Q: What does DFT-r2SCAN give for a Ga atom (bonded to 4 O; 2.43 Å from the defect) at interstitial H (charge -1; as a hydroxyl; nearest metals Ga at 2.4 Å, In at 2.5 Å, Zn at 2.6 Å, In at 2.6 Å and Ga at 3.5 Å) in a-InGaZnO4 model prepared by cooling at 3 K/ps (remark: such values missed their lab check; a learned potential made the glass; metals trap two of the electrons, and in HSE06 such forms are almost never as stable as charge +1; includes a lasting rearrangement of the glass)?
A: The quadrupole coupling C_Q of ⁷¹Ga is -24.9 MHz and the field-gradient asymmetry η is 0.84.